Task: estimate the r2SCAN result for Si (Fd-3m) (in shear on (110) along [1-10], other stresses relaxed).
Answer: energy increase ΔE relative to the unsheared crystal at 1.4% shear strain 0.7 meV/atom, energy increase ΔE relative to the unsheared crystal at 3.5% shear strain 4.1 meV/atom, energy increase ΔE relative to the unsheared crystal at 7% shear strain 16.4 meV/atom, energy increase ΔE relative to the unsheared crystal at 10.5% shear strain 36.7 meV/atom, energy increase ΔE relative to the unsheared crystal at 14% shear strain 64.3 meV/atom and energy increase ΔE relative to the unsheared crystal at 17.5% shear strain 98.3 meV/atom

Task: estimate the r2SCAN result for Al (Fm-3m) (in shear on (110) along [001], other stresses relaxed).
Answer: energy increase ΔE relative to the unsheared crystal at 1.4% shear strain 0.5 meV/atom, energy increase ΔE relative to the unsheared crystal at 3.5% shear strain 2.9 meV/atom, energy increase ΔE relative to the unsheared crystal at 7% shear strain 11.5 meV/atom, energy increase ΔE relative to the unsheared crystal at 10.5% shear strain 25.7 meV/atom, energy increase ΔE relative to the unsheared crystal at 14% shear strain 45.3 meV/atom and energy increase ΔE relative to the unsheared crystal at 17.5% shear strain 69.5 meV/atom

Task: estimate the r2SCAN result for lithium niobate (R3c, #161) (LiNbO3 prototype, [10-11] tensile loading, all other stresses zero) (remark: the structure may change to another form before the highest stress; past the first instability in r2SCAN).
Answer: strain energy at 22.5% tensile strain 134.0 meV/atom

Task: estimate the r2SCAN result for silicon carbide (P63mc, #186) (4H polytype, [10-11] uniaxial tension, all other stress components zero).
Answer: strain energy at 1% tensile strain 1.5 meV/atom, strain energy at 2.5% tensile strain 9.2 meV/atom, strain energy at 5% tensile strain 35.6 meV/atom, strain energy at 7.5% tensile strain 77.2 meV/atom, strain energy at 10% tensile strain 131.8 meV/atom and strain energy at 12.5% tensile strain 197.2 meV/atom

Task: estimate the r2SCAN result for gallium arsenide (F-43m, #216) (under [111] uniaxial compressive stress).
Answer: strain energy at 12% compressive strain 155.6 meV/atom, strain energy at 14% compressive strain 211.8 meV/atom, strain energy at 16% compressive strain 276.1 meV/atom and strain energy at 18% compressive strain 347.3 meV/atom

Task: estimate the r2SCAN result for boron arsenide (F-43m, #216) (tensile axis ∥ [100], all other σ_ij = 0).
Answer: strain energy at 15% tensile strain 237.0 meV/atom, strain energy at 17.5% tensile strain 316.6 meV/atom, strain energy at 20% tensile strain 405.0 meV/atom, strain energy at 22.5% tensile strain 501.2 meV/atom, strain energy at 25% tensile strain 603.3 meV/atom and strain energy at 27.5% tensile strain 709.6 meV/atom

Task: estimate the r2SCAN result for Al2O3 (R-3c) (corundum-type structure, in tension along [0001], other stresses relaxed) (remark: past the first instability in r2SCAN).
Answer: strain energy at 15% tensile strain 249.0 meV/atom, strain energy at 17.5% tensile strain 329.7 meV/atom, strain energy at 20% tensile strain 415.6 meV/atom, strain energy at 21.2% tensile strain 458.5 meV/atom and strain energy at 22.5% tensile strain 499.8 meV/atom

Q: What does r2SCAN give for molybdenum (Im-3m, #229) ((110) equi-biaxial tensile straining with free Poisson relaxation perpendicular to the plane)?
A: The strain energy at 0.8% biaxial strain is 2.7 meV/atom, the strain energy at 2% biaxial strain is 16.4 meV/atom, the strain energy at 4% biaxial strain is 61.5 meV/atom, the strain energy at 6% biaxial strain is 128.8 meV/atom, the strain energy at 8% biaxial strain is 211.3 meV/atom and the strain energy at 9.4% biaxial strain is 275.5 meV/atom.

Task: estimate the r2SCAN result for titanium disilicide (Fddd, #70) (C54 structure, axes b < a < c, in compression along [001], other stresses relaxed).
Answer: strain energy at 12% compressive strain 334.5 meV/atom and strain energy at 14% compressive strain 468.9 meV/atom

Task: estimate the r2SCAN result for tungsten disilicide (I4/mmm, #139) (C11b structure, equibiaxial tension in the (100) plane, out-of-plane stress relaxed) (remark: past the first instability in r2SCAN).
Answer: strain energy at 10% biaxial strain 346.0 meV/atom, strain energy at 11.4% biaxial strain 426.4 meV/atom, strain energy at 12% biaxial strain 460.5 meV/atom, strain energy at 13% biaxial strain 517.3 meV/atom and strain energy at 14% biaxial strain 569.4 meV/atom

Q: What does r2SCAN give for tungsten (Im-3m, #229) (pure shear stress on the (112) plane in the [11-1] direction)?
A: The energy increase ΔE relative to the unsheared crystal at 21% shear strain is 290.1 meV/atom, the energy increase ΔE relative to the unsheared crystal at 24.5% shear strain is 370.8 meV/atom and the energy increase ΔE relative to the unsheared crystal at 28% shear strain is 457.8 meV/atom.

Task: estimate the r2SCAN result for calcium fluoride (Fm-3m, #225) (CaF2-type, under uniaxial tensile stress along [111]).
Answer: strain energy at 1% tensile strain 0.4 meV/atom, strain energy at 2.5% tensile strain 2.3 meV/atom, strain energy at 5% tensile strain 8.5 meV/atom, strain energy at 7.5% tensile strain 17.7 meV/atom and strain energy at 10% tensile strain 29.2 meV/atom